- metal-ferroelectric-metal stack of (001)-oriented P4mm PbTiO3 and Pt(001) electrodes at zero bias, 17 cation planes thick, ending in TiO2, fcc Pt strained to fit the film, abrupt single-domain model, with Hf in place of all the outermost cations at its top interface, polarized away from the top interface: r2SCAN+rVV10 (remark: not checked against measurements) out-of-plane zero-field polarization of the structure in the film's middle 91.9 μC/cm², electric displacement field in the film's middle 91.8 μC/cm², out-of-plane strain in the film's middle (relative to the bulk at the same in-plane lattice) 0.1 %, mean out-of-plane polar cation-anion offset in the bulk 0.41 Å